DFT results

According to GGA-PBEsol, Cu3Ti2 (P4/nmm) has a density of 7.15 g/cm³, an energy above competing phases of 1 meV/atom and a states at Fermi level of 0.39 per eV per atom. According to r²SCAN, Ca5Ge3 (I4/mcm) has a density of 3.18 g/cm³, an energy above competing phases of 2 meV/atom, a cohesive energy of 3.49 eV/atom and a states at Fermi level of 0.21 per eV per atom. Experiment gives it a density of 3.16 g/cm³ (Cr5B3 type, single crystal, X-ray density). According to r²SCAN+U, Gd2O15W4 (P21/c) (remark: the magnetic order is undecided) has a largest atomic moment of 6.87 μB, a magnetisation of 0.00 T and a lead of parallel spins over the best other order of 0.0 meV per magnetic atom. According to r²SCAN+rVV10, the CaNaP(110) surface (F-43m) has a surface energy of 0.76 J/m2. According to r²SCAN+rVV10, InSe2Y (R-3m) has a density of 5.36 g/cm³, an energy above competing phases of 33 meV/atom and a cohesive energy of 4.60 eV/atom. According to PBEsol+DMFT at 600 K with no U on the anions, paramagnetic, O15Sr3Ta5 (P4/mbm) (double counting: following, bands: pbesol, kelvin: 600) has a paramagnet's gap by DMFT of 0.0 eV, a mass enhancement by DMFT of 1.06, an electronic heat capacity coefficient γ by DMFT, per formula unit of 6.4 mJ/(mol K²), a paramagnet's largest lasting local moment along one axis by DMFT of 0.07 μB and a largest instantaneous local moment along one axis by DMFT of 1.43 μB. At the r²SCAN level, the (100) surface of MgAu2SnS4 (P-42m) (remark: perhaps lowered by a distortion) shows a surface energy of 0.19 J/m2. According to r²SCAN, beta-Ti3Au (Pm-3n) has a shear modulus of 76.6 GPa and a Young's modulus of 195 GPa.